Simulation summary

According to r²SCAN, diffusion of the interstitial O along the Σ5 (310)[001] symmetric tilt grain boundary in CsCl-type IrAl (remark: not checked against measurements) has a segregation energy from the same defect in bulk IrAl (negative if bound) of -3.22 eV.